DFT results

## surface reaction CHNH₂_ads → NH₂_ads + CH_ads over Ru(101̄5)
harmonic transition-state theory on rev-vdW-DF2 results
remark: this method missed its lab check on barriers
decadic logarithm of the forward rate coefficient in s⁻¹ at 200 °C: 4.2
decadic logarithm of the forward rate coefficient in s⁻¹ at 300 °C: 5.9
decadic logarithm of the forward rate coefficient in s⁻¹ at 400 °C: 7.1
log10 of the reverse rate coefficient in s⁻¹ per surface site at 300 °C, for unit coverages of the reacting species: -5.7

## loss of one I atom from adsorbed MoO₂I₂ to the Mo(110) surface, leaving MoO₂I* and I*
harmonic transition-state theory on rev-vdW-DF2 results
remark: this method missed its lab check on barriers; it probably has a faster way to split
decadic logarithm of the forward rate coefficient in s⁻¹ at 200 °C: 9.0
decadic logarithm of the forward rate coefficient in s⁻¹ at 300 °C: 9.6
decadic logarithm of the forward rate coefficient in s⁻¹ at 400 °C: 10.1
log10 of the reactive sticking coefficient at 300 °C: 0.0

## reaction BC* → B* + C* on Ni/Si-terminated NiSi(111)
harmonic transition-state theory on rev-vdW-DF2 results
remark: this method missed its lab check on barriers
decadic logarithm of the forward rate coefficient in s⁻¹ at 200 °C: -0.2
decadic logarithm of the forward rate coefficient in s⁻¹ at 300 °C: 2.1
decadic logarithm of the forward rate coefficient in s⁻¹ at 400 °C: 3.8

## reaction Rh(EtCp)(CO)2* → Rh(cyclo[C(CHCH3)CHCHCHCH])(CO)2* + H* on Rh(111)
harmonic transition-state theory on rev-vdW-DF2 results
remark: this method missed its lab check on barriers; it probably has a faster way to split
decadic logarithm of the forward rate coefficient in s⁻¹ at 200 °C: 8.9
decadic logarithm of the forward rate coefficient in s⁻¹ at 300 °C: 9.6
decadic logarithm of the forward rate coefficient in s⁻¹ at 400 °C: 10.1
log10 of the reactive sticking coefficient at 300 °C: 0.0

## the reaction SiOC(CH3)(CHC(CH3)(O))* → acac* + Si* on Ir(211), acac: acetylacetonate
harmonic transition-state theory on rev-vdW-DF2 results
remark: this method missed its lab check on barriers; a much lower path may exist; an earlier saddle may be higher; no saddle, and the path may rise further
decadic logarithm of the forward rate coefficient in s⁻¹ at 200 °C: -0.3
decadic logarithm of the forward rate coefficient in s⁻¹ at 300 °C: 2.1
decadic logarithm of the forward rate coefficient in s⁻¹ at 400 °C: 3.8
log10 of the reverse rate coefficient in s⁻¹ per surface site at 300 °C, for unit coverages of the reacting species: 2.7